According to r²SCAN, hexagonal Zr₃Ir₂PtZn₃ (space group P6̄2m) has a number of electrons in occupied 4d states per Zr atom of 3.2, an occupied Zr 4d band center relative to the Fermi level of -2.62 eV, a number of electrons in occupied 5d states per Ir atom of 8.1, an occupied Ir 5d band center relative to the Fermi level of -3.08 eV, a number of electrons in occupied 5d states per Pt atom of 9.2 and an occupied Pt 5d band center relative to the Fermi level of -3.59 eV.